Simulation summary

formula & system & method & remark & result \\
\hline
bare InP(110) surface & N atom (in C6H18N3Ti; bonded to 2 C and Ti; one of 2 alike) of the adsorbed product of the step Ti(NMe2)4 → Ti(NMe2)3* + NMe2*, adsorbate coverage of 0.68 per nm² & r2SCAN ΔSCF on r2SCAN+rVV10 geometries & its lab check passed, but had no case like this; the product may have lower forms & N 1s BE (vs. E$_{vac}$ of the adsorbate-free surface, one-point calibration to experiment) 403.44 eV \\
gallium zinc oxide (amorphous, 1 Ga per 2 Zn) & Zn atom (bonded to 4 O; 3.82 Å from the defect) at interstitial H (charge +1; as a hydroxyl; nearest metals Zn at 2.3 Å, Zn at 2.4 Å, Ga at 2.5 Å, Zn at 2.5 Å and Zn at 2.5 Å) & LAK on r2SCAN geometries & such values missed their lab check; a learned potential made the glass & C_Q(⁶⁷Zn) 29.4 MHz \\
beta-N$_4$Si$_3$ & Pb substitutional on Si (PbSi), charge -1, spin 1/2, about Cs symmetry, nucleus: N with 2 Si at 1.65 to 1.66 Å and 1 Pb at 2.15 Å, 2.15 Å from the atom with the most spin, mean of 2 alike & PBEsol on HSE06 geometries & this charge is never the stable one & isotropic ¹⁴N hfcc 56.0 MHz; axial part b of the ¹⁴N hyperfine interaction (A∥ = a$_{iso}$ + 2b) 8.48 MHz; ¹⁴N nuclear quadrupole coupling constant -1.75 MHz; integrated spin magnetization in the atom's Voronoi volume 0.172 electrons \\
cassiterite (O$_2$Sn) & N substitutional on O (NO), spin-polarized, total moment 1 μB at charge state +4 and 2 μB at charge state +3, not the lowest-energy structure but a metastable one at charge state +4 & HSE06 hybrid DFT & it has rearranged away from the named sites; the same atoms are lower as another defect; one charge is never the lowest (negative U); an unsure charge correction & transition level ε(+4/+3) measured from the VBM 0.89 eV; transition level ε(+4/+3) measured down from the CBM 1.97 eV \\